First-principles data

Within DFT (LDA), the (1 0 0) face of Sc5Al3 (I4/mmm) (10.9 Å thick) is found to have a vacuum work function of 3.56 eV.
Within DFT (r2SCAN), the (0001) face of MgPd4Sn2 (R-3m) (14.5 Å thick) is found to have a vacuum work function of 4.32 eV.
The (11-20) surface of Au2SbTe (R-3m) (8.1 Å film) was studied in DFT-PBEsol, where its vacuum work function equals 4.81 eV.
Within DFT (r2SCAN), the (1 1 0) face of Pt3AuZn2 (P4/mmm) (10.1 Å thick) is found to have a vacuum work function of 5.02 eV.
The (1 0 0) face of Cu2Ru3O8 (C2/m) (14.1 Å thick) was studied in r2SCAN+rVV10, where its vacuum work function equals 5.46 eV.
The (1 0 0) face of La3Ni7Cu2 (C2/m) (4.1 Å thick) was studied in r2SCAN+rVV10, where its vacuum work function equals 3.43 eV.
Within hybrid DFT (HSE06), a (0001) thin film of Cr3N2 (~7 Å thick) is found to have a vacuum work function of 5.69 eV.
Within DFT (LDA), the (1 1 0) face of MoCu (P4/mmm) (3.6 Å thick) is found to have a vacuum work function of 4.75 eV.
The (101) surface of Sc2ZrGa2 (P4/mbm) (12.3 Å film) was studied in hybrid DFT (HSE06), where its vacuum work function equals 3.43 eV.
The (0 1 0) face of ZrCoGe (Pnma) (5.8 Å thick) was studied in WC, where its vacuum work function equals 3.97 eV.
The (0 0 1) face of V2Mo5 (C2/m) (13.6 Å thick) was studied in DFT-PBEsol, where its vacuum work function equals 3.82 eV.
A (100) film of Ti2Pd2Ag (about 15 Å thick (on the ordered crystal's own axes), with Ni for the outermost Pd) was studied in DFT-PBEsol, where its vacuum work function equals 4.00 eV.
The (0 0 1) face of Zr2Nb2C3 (C2/m) (10.7 Å thick) was studied in DFT (LDA), where its vacuum work function equals 3.27 eV.
The (1 0 1) face of PtCu6 (I4/mmm) (8.0 Å thick) was studied in HISS, where its vacuum work function equals 4.47 eV.
The (1 1 0) face of Cr3Ru (P4/mmm) (4.0 Å thick) was studied in DFT-PBEsol (remark: doubtful), where its vacuum work function equals 4.84 eV.
The (11-20) face of Cr2HfVN4 (R3m) (7.6 Å thick) was studied in DFT-PBEsol (remark: doubtful), where its vacuum work function equals 3.78 eV.
Within hybrid DFT (HSE06), the (0 1 0) face of YNbN2 (Pnma) (6.5 Å thick) is found to have a vacuum work function of 3.32 eV.
Within DFT (r2SCAN), the (1 0 0) face of La4Pd2Ag5 (P2/m) (7.4 Å thick) is found to have a vacuum work function of 3.71 eV.
The (110) surface of TiIr4Al5 (P4/mmm) (4.2 Å film) was studied in DFT-PBEsol, where its vacuum work function equals 4.82 eV.
Within TM, a freestanding sheet of Hf2SiAsTe2 is found to have a vacuum work function of 4.29 eV.
The (10-10) surface of Zr3PtCu2Al3 (P-62m) (5.7 Å film) was studied in r2SCAN+SOC, where its vacuum work function equals 3.27 eV.
The (11-20) face of Ti4AlSnC2 (P-6m2) (7.7 Å thick) was studied in DFT (LDA), where its vacuum work function equals 3.41 eV.
The (1 1 0) face of manganese aluminum (Pm-3m) (14.4 Å thick) was studied in DFT (r2SCAN), where its vacuum work function equals 4.42 eV.
Within DFT-PBEsol, the (1 1 0) face of TaNb2W3 (P4/mmm) (9.1 Å thick) is found to have a vacuum work function of 4.72 eV.